{"compound": "ZnBeScAlO5", "space_group": "#55", "method": "DFT (r2SCAN)", "volume [Å³ per atom]": 9.8}